Q: What does DFT (r2SCAN) give for GaAsO<sub>4</sub> (Cmmm)?
A: The volumetric mass density is 6.056 g/cc, the average nearest-neighbor distance is 1.841 Å, the unit-cell parameter a is 6.106 Å, the length of lattice vector b is 6.511 Å, the lattice parameter c is 2.878 Å and the mean bond length between the Ga site and its 6 nearest neighbours is 1.959 Å.
In the lab, GaAsO4 (hexagonal, P3121) shows a density of 4.2 g/cm³ (calculated from X-ray cell).

Task: estimate the DFT (PBEsol) result for LiPr<sub>2</sub>Se<sub>3</sub>H (Immm).
Answer: volumetric mass density 6.234 g/cc, average nearest-neighbor distance 2.499 Å, unit-cell parameter a 3.998 Å, length of lattice vector b 4.514 Å, lattice parameter c 15.55 Å and mean bond length between the Se site and its 2 nearest neighbours 2.650 Å

Task: estimate the DFT (r2SCAN) result for TaNbMn2 (P4/mmm).
Answer: volumetric mass density 11.25 g/cc, average nearest-neighbor distance 2.639 Å, unit-cell parameter a 3.048 Å, lattice parameter c 6.095 Å and mean bond length between the Ta site and its 8 nearest neighbours 2.638 Å

Task: estimate the DFT (PBEsol) result for SrBaCu<sub>2</sub>As<sub>2</sub> (P-3m1).
Answer: volumetric mass density 6.075 g/cc, average nearest-neighbor distance 2.729 Å, unit-cell parameter a 4.242 Å, lattice parameter c 8.804 Å and mean bond length between the Ba site and its 12 nearest neighbours 3.362 Å

Task: estimate the DFT (r2SCAN) result for YAg<sub>3</sub>Ge (P4mm).
Answer: volumetric mass density 7.872 g/cc, average nearest-neighbor distance 2.685 Å, unit-cell parameter a 4.094 Å, lattice parameter c 6.107 Å and mean first-shell distance ⟨R⟩ for the Ag site 2.903 Å

Q: What does DFT (r2SCAN) give for Co<sub>3</sub>PtSi<sub>8</sub> (Pm-3m)?
A: The volumetric mass density is 6.217 g/cc, the average nearest-neighbor distance is 2.326 Å, the unit-cell parameter a is 5.421 Å, the average nearest-neighbor distance around Co (CN = 8) is 2.315 Å and the average nearest-neighbor distance around Pt (CN = 8) is 2.452 Å.

Q: What does DFT (r2SCAN) give for K<sub>2</sub>Mg<sub>2</sub>AsSb (P4mm)?
A: The volumetric mass density is 3.052 g/cc, the average nearest-neighbor distance is 3.040 Å, the unit-cell parameter a is 4.681 Å, the lattice parameter c is 8.033 Å and the mean bond length between the K site and its 13 nearest neighbours is 3.751 Å.

Q: What does DFT (r2SCAN) give for Hg<sub>4</sub>ZnS<sub>2</sub>Te<sub>3</sub> (R3m)?
A: The volumetric mass density is 7.237 g/cc, the average nearest-neighbor distance is 2.641 Å, the unit-cell parameter a is 4.399 Å, the lattice parameter c is 53.99 Å and the mean bond length between the Hg site and its 4 nearest neighbours is 2.710 Å.

Q: What does DFT (PBEsol) give for Mg4SSeTe2 (R3m)?
A: The volumetric mass density is 3.369 g/cc, the average nearest-neighbor distance is 2.595 Å, the unit-cell parameter a is 4.311 Å, the lattice parameter c is 42.58 Å and the mean bond length between the Mg site and its 4 nearest neighbours is 2.653 Å.

Task: estimate the DFT (r2SCAN) result for Cu<sub>2</sub>Zn<sub>3</sub> (R-3m).
Answer: volumetric mass density 8.439 g/cc, average nearest-neighbor distance 2.519 Å, unit-cell parameter a 4.148 Å, lattice parameter c 12.81 Å and mean bond length between the Cu site and its 14 nearest neighbours 2.716 Å

Task: estimate the DFT (PBEsol) result for RbCdBiBr<sub>3</sub>Cl<sub>3</sub> (P1).
Answer: volumetric mass density 3.949 g/cc, average nearest-neighbor distance 2.751 Å, unit-cell parameter a 7.077 Å, length of lattice vector b 7.078 Å, lattice parameter c 7.283 Å and mean bond length between the Bi site and its 6 nearest neighbours 2.788 Å

Task: estimate the DFT (PBEsol) result for Sc<sub>2</sub>InTe<sub>2</sub>S<sub>2</sub> (C2/m).
Answer: volumetric mass density 4.799 g/cc, average nearest-neighbor distance 2.696 Å, unit-cell parameter a 14.72 Å, length of lattice vector b 3.621 Å, lattice parameter c 6.830 Å and interaxial angle β in the conventional cell 95.24 °

Task: estimate the DFT (r2SCAN) result for CaPdZn (Imma).
Answer: volumetric mass density 6.224 g/cc, average nearest-neighbor distance 2.825 Å, unit-cell parameter a 5.261 Å, length of lattice vector b 5.666 Å, lattice parameter c 7.585 Å and mean bond length between the Zn site and its 6 nearest neighbours 2.682 Å

Q: What does DFT (r2SCAN) give for ScYInGa (P4mm)?
A: The volumetric mass density is 5.876 g/cc, the average nearest-neighbor distance is 3.007 Å, the unit-cell parameter a is 3.530 Å, the lattice parameter c is 7.222 Å and the mean bond length between the Sc site and its 14 nearest neighbours is 3.238 Å.

Q: What does DFT (r2SCAN) give for Li<sub>2</sub>Hg<sub>2</sub>TeSe (C2/m)?
A: The volumetric mass density is 6.470 g/cc, the average nearest-neighbor distance is 2.600 Å, the unit-cell parameter a is 19.36 Å, the length of lattice vector b is 4.713 Å, the lattice parameter c is 7.529 Å and the interaxial angle β in the conventional cell is 111.7 °.

Task: estimate the DFT (r2SCAN) result for Mg<sub>5</sub>S<sub>4</sub>Se (I4/mmm).
Answer: volumetric mass density 2.999 g/cc, average nearest-neighbor distance 2.586 Å, unit-cell parameter a 3.722 Å, lattice parameter c 26.28 Å and mean bond length between the Mg site and its 6 nearest neighbours 2.631 Å